First-principles data

r²SCAN run on Cs4Al2O6 (C2/m), (511) surface plane (remark: perhaps lowered by a distortion) finished: surface energy per unit area = 0.49 J/m^2